{"formula": "Co2Pt5Ge3Si5", "sg": "R3m", "xc": "GAM", "cell volume per atom [Å3/atom]": 16.0}